1. Mo8W3Nb (space group Cmmm): PBEsol density of states N(E) averaged over approximately EF ± 0.4 eV 0.569 states/eV per atom, G_Hill 127.8 GPa, Young's modulus E in the Hill approximation 332.9 GPa, VRH Poisson's ratio 0.303
2. Mg2In7 (space group P-31m), (0001) surface, 7.3 Å film: BEEF-vdW (remark: doubtful: the k-mesh, or the interpolation on it, may be too coarse) density of states N(E) averaged over approximately EF ± 0.2 eV 0.542 states/eV per atom
3. Cu8As (space group I4/mmm): r2SCAN lattice parameter a 7.677 Å, c-axis length 3.671 Å, density ρ 8.954 g/cm³, average nearest-neighbor distance ⟨dNN⟩ 2.527 Å, min. internuclear distance 2.504 Å
4. Al2GeO5(0 0 1) slab (space group Cmcm), 9.4 Å film: PBEsol+D3 conduction band minimum below the vacuum level 4.01 eV
5. BaZrN2, (100) film, about 10 Å thick, with Sr for the outermost Ba: r2SCAN conduction band minimum below the vacuum level 1.38 eV
6. AlTa2O6(1 0 0) slab (space group P42/mnm), 9.3 Å film: TASK conduction band minimum below the vacuum level 3.34 eV
7. MoCo2Si3(11-20) slab (space group R3m), 7.6 Å film: MACE-MPA-0 (machine-learned potential) surface formation energy 1.83 J/m²
8. HfCs2Cl4Br2(1 0 0) slab (space group C2/m), 6.4 Å film: HISS+SOC calculated minimum direct band gap 5.576 eV
9. SrMg2Zn2 (space group I4/mmm), (100) surface, 6.6 Å film: r2SCAN density of states N(E) averaged over approximately EF ± 0.2 eV 0.609 states/eV per atom
10. Al7P3As4 (space group R3m): CAM-B3LYP calculated widest DOS gap near the Fermi level EF 4.839 eV, calculated HOMO-LUMO energy gap ΔEHL 4.839 eV
11. SnCa3Ge5P6 (space group Cm): PET-OMat-S (machine-learned potential) (remark: doubtful: it includes the strain energy of another functional's geometry) formation enthalpy -0.46 eV/atom
12. Ni6Fe5Mn (space group C2/m): PET-OMat-S (machine-learned potential) bulk modulus K 152 GPa
13. InAg2Au3(1 0 0) slab (space group Pmmn), 4.8 Å film: HSE06 (remark: doubtful) density of states N(E) averaged over approximately EF ± 0.2 eV 0.335 states/eV per atom
14. TiMoSe2Te2 (space group P3m1), P substituting for Se (site 4 of 4), 1 in 12: r2SCAN+rVV10 density of states N(E) averaged over approximately EF ± 0.4 eV 0.452 states/eV per atom
15. CaSr5Se6 (space group P-62m): HSE06 calculated band gap 2.65 eV
16. LaTlSeTe (space group R3m), (11-20) surface, 11.2 Å film: LDA conduction band minimum below the vacuum level 3.36 eV
17. ordered Sn0.5Ge0.5Se2 (space group P1): PBEsol density ρ 4.462 g/cm³, average nearest-neighbor distance ⟨dNN⟩ 2.424 Å, lattice parameter a 7.200 Å, cell parameter along the b axis 7.334 Å, c-axis length 12.44 Å, average distance from Ge to its 4 nearest neighbors 2.381 Å
18. AlRbPH(11-20) slab (space group P63mc), 9.9 Å film: HLE17 conduction band minimum below the vacuum level 1.93 eV
19. CuLi3Cl4 (space group R3m): r2SCAN+D3(BJ) volume 19.5 Å^3/atom
20. Ca2SrBaTe8 (space group P422): PBEsol volume 32.6 Å^3/atom
21. Sc4RuCu2Ga (space group R-3m): WC density of states N(E) averaged over approximately EF ± 0.4 eV 0.619 states/eV per atom
22. D022 Al3Ta, tungsten-on-tantalum substitution, 1 in 9: rev-vdW-DF2 density of states N(E) averaged over approximately EF ± 0.4 eV 0.211 states/eV per atom
23. Zn3SeTe2 (space group P63mc): HSE06 calculated band gap 1.55 eV
24. YCaSe2F (space group P4/nmm): HSE06 calculated widest DOS gap near the Fermi level EF 0.484 eV, calculated HOMO-LUMO energy gap ΔEHL 0.484 eV